Simulation summary

compound, system, functional, remark, result
wurtzite GaN with 8.33% Mg and 8.33% Ti on the cation sublattice, "(0001) film at 0% biaxial strain, one quasi-random Ga40Mg4Ti4N48 cell, lowest unconstrained path found for polarization reversal in 48 formula units", r2SCAN+rVV10, not checked against measurements, ferroelectric switching barrier 103.8 meV per formula unit
rearranged form of bare β-Si3N4(0001), "one impact of a neutral 15 eV Ar atom, incident along the normal, aimed at a point 0.1 Å from the middle of the widest gap between the top atoms, on a line that passes 0.24 Å from N 1.7 Å below the top and 1.54 Å from Si 1.9 Å below the top, slab at 0 K", r2SCAN molecular dynamics, "one trajectory, not a mean", kinetic energy of the retained atoms at the end of the 206 fs run 2.60 eV; ΔE_pot(t_end = 206 fs) 2.11 eV; final energy loss to the surrounding solid through damping after 206 fs 6.17 eV
"amorphous multicomponent oxide with In, Ga and Zn cations in a mole ratio of 1:3:6", "O atom (neighbours Zn at 1.90 Å (which has 4 O), Zn at 1.97 Å (4 O), In at 2.11 Å (6 O)), defect-free, quenched sample 8, 1 eV broadening, energy scale calibrated to ZnO's measured peak", LAK with a full core hole on r2SCAN geometries, such values missed their lab check; a learned potential made the glass, leading-edge position of the O K-edge XAS at σ_abs = 0.25 Mb 531.46 eV; O K-edge absorption centroid position in the 528–548 eV window 538.16 eV; energy of the sole O K-edge XANES peak 533.4 eV
transition state of the gas-phase ligand exchange Ru(dmpd)2 + AlCl3 → Ru(dmpd)Cl + Al(dmpd)Cl2, "singlet path, step 1 of 2; dmpd: 2,4-dimethylpentadienyl", ωB97X-D3(BJ), -, magnitude of the imaginary wavenumber 76 cm-1; overall charge on the first reactant's atoms by Hirshfeld (stockholder) partitioning 0.43 e